First-principles data

compound	space group	functional	result
Cs2MoCl6	Fm-3m	r2SCAN+U+rVV10	m_e* 6.70 m0
intermetallic Ca₁₂Ag₆Al	Im3̄, No. 204	r2SCAN	DOS(E_F) 0.75 per eV per atom